First-principles data

formula, symmetry, method, remark, K_0 [GPa]
ordered Zr₀.₄Ti₀.₆N, "Immm, orthorhombic", PET-OMat-S (machine-learned potential), -, 251
Ru2IrCuAl2, P4/mmm, PET-MAD-S 1.6 (machine-learned potential), -, 212
CuAl₈, "I4/mmm, tetragonal", EAM (force field), -, 106
InGa₅N₃PAs₂, "Cm, monoclinic", PET-OMAD-S (machine-learned potential), -, 92
LaYAl₂, "P4/mmm, tetragonal", PET-MAD-S 1.6 (machine-learned potential), -, 52
VZn3Pt5, Imm2, MACE-MPA-0 (machine-learned potential), -, 177
Ti₂NbB₄, "Immm, orthorhombic", PBEsol, -, 254
ordered Hf₀.₇₅Zr₀.₂₅IrNi, "Cm, monoclinic", PET-OMat-S (machine-learned potential), -, 196
ordered Cs₀.₂₅Rb₀.₇₅MgP, "I4mm, tetragonal", PET-OMat-S (machine-learned potential), -, 21
ordered Hf₀.₂₅Zr₀.₇₅PdGe, "Pm, monoclinic", PBEsol, -, 168
ordered BaVNiAs₀.₅P₁.₅, "C2, monoclinic", PET-OMat-S (machine-learned potential), -, 69
Mg₄La₅Al, "P4/mmm, tetragonal", PET-OMat-S (machine-learned potential), -, 35
VTaNbC3, I4mm, MACE-MPA-0 (machine-learned potential), -, 317
BaIn₆Al₂, "P4/mmm, tetragonal", MACE-MPA-0 (machine-learned potential), doubtful: it relaxed to a cell whose proportions differ from the given one's by over 8%, 35
Al₃In₂GaSe₆, "Cm, monoclinic", PET-OMAD-S+D3(BJ) (machine-learned potential), -, 36
In₂SnO₅, "Cmcm, orthorhombic", PBEsol, -, 150
NaAlSnPbO6, R3, SevenNet-0 (machine-learned potential), -, 111
ordered NbAs₀.₅P₀.₅, "Imm2, orthorhombic", PET-OMat-S (machine-learned potential), -, 172
Zr3TiRh4, P4/mmm, PBEsol, -, 184
Ni2Zn2Ge, P-3m1, MACE-MPA-0 (machine-learned potential), -, 120
Ru₂Rh₃Pt₄, "C2/m, monoclinic", PBEsol, -, 300
Cs₂NaAs, "P6₃/mmc, hexagonal", MACE-MPA-0 (machine-learned potential), doubtful: it relaxed to a cell whose proportions differ from the given one's by over 8%, 9
LiZnPO4, I-4, PBEsol, -, 67
ZrTaW4, P63mc, r2SCAN, -, 244
Ni₉GeSb₂, "P4/mmm, tetragonal", PET-OMat-S (machine-learned potential), -, 175
Ag2ZnCl4, I-4, PET-OMat-S (machine-learned potential), -, 11
ZnIn₂Se₄, "P-42m, tetragonal", vdW-DF-C09, -, 43
YCoSb₂, "P4/nmm, tetragonal", MACE-MPA-0 (machine-learned potential), -, 77
ordered Zn₀.₅Cd₁.₅GaNO₂, "P1, triclinic", SevenNet-l3i5 (machine-learned potential), -, 122
HfPtSi, "P2₁/m, monoclinic", PBEsol, -, 208
Zn₆Se₅Te, "P31m, trigonal", PET-OMAD-S (machine-learned potential), -, 59
Mg₄In₂N, "I4₁/amd, tetragonal", PBEsol, -, 63